1. germanium dioxide (space group Pnma): DFT-r2SCAN density 5.749 g/cm³, mean distance to the nearest neighbour 1.875 Å, lattice constant a 9.185 Å, lattice constant b 2.866 Å, lattice constant c 4.592 Å, mean distance from the Ge site to its 7 nearest neighbours 2.036 Å [lab value: GeO2 (tetragonal, P42/mnm): density = 6.24 g/cm³]